First-principles data

orthorhombic SrAg4Au2 in Cmmm, no. 65 | DFT (r2SCAN) | formation energy -0.3 eV per atom
monoclinic Au2NpBr6 in C2/c, no. 15 | r²SCAN+rVV10 | magnetic moment 0.3 μB per atom
tetragonal Sc2Co5InB2 in P4/mbm, no. 127 | DFT (r2SCAN) | field gradient Vzz (Sc) -2.07 ×10²¹ V/m² | field gradient's asymmetry (Sc) 0.85 | quadrupole coupling size (Sc) 11.0 MHz | highest NQR line (Sc) 2.17 MHz | field gradient Vzz (In) 7.37 ×10²¹ V/m² | field gradient's asymmetry (In) 0.01
SrAg in Pnma | DFT (r2SCAN) | reflectance (450 nm) 61 % | reflectance (550 nm) 60 % | reflectance (633 nm) 66 % | reflectance (650 nm) 66 %
monoclinic K3NaTc2O8 in C2/m, no. 12 | r²SCAN shifted to the HSE06 gap | refractive index at long wavelengths 1.92 | electronic permittivity 3.68 | birefringence at long wavelengths 0.038 | birefringence at 589 nm 1.437 | onset of direct absorption at 1 per μm 1.57 eV | calculated onset above band gap 0.01 eV
NaBaEuSi3O9 in P212121 | DFT (r2SCAN) | elastic constant (C44) 33.6 GPa | elastic constant (C55) 31.8 GPa | elastic constant (C66) 44.3 GPa
tetragonal Sc2TiSnN in P4/mmm, no. 123, 119Sn Mössbauer spectrum | DFT (r2SCAN) | isomer shift against CaSnO3 or SnO2 (Sn) 1.59 mm/s | quadrupole splitting (Sn) 0.21 mm/s | field gradient Vzz (Sn) -2.49 ×10²¹ V/m² | field gradient's asymmetry (Sn) 0.00
monoclinic Rb2ScPu3O12 in C2/m, no. 12 | r²SCAN+U | nearest neighbours (Pu–O) 1.87 Å | nearest neighbours (Sc–O) 2.07 Å | nearest neighbours (Rb–O) 3.22 Å